First-principles data

## O dangling bond (backed by two Hf) with Cl in place of the O near the interface of amorphous HfO2 on monolayer WSe2, z = 1.1 Å into amorphous HfO2, with z = 0 at interface 1
r2SCAN+rVV10 results
remark: one site in one model; not checked against measurements
passivation reaction energy (negative if exothermic) exchanging atoms with Cl2 molecules and O2 molecules (Fermi level at mid-gap of monolayer WSe2): 1.23 eV